First-principles data

We ran DFT-LDA on beta-lithium nitride in P6₃/mmc and found that its calculated Eg is 1.25 eV. In experiments on Li3N (P6/mmm), the band gap is 2.2 eV (300 K).